DFT results

| crystal | space group | functional | ⟨d⟩ from the S site to its 2 NNs [angstrom] |
|---|---|---|---|
| Ge2 S6 Sn1 | No. 15 | DFT (r2SCAN) | 2.292 |
| Au1 Na1 S2 | No. 12 | DFT (PBEsol) | 2.354 |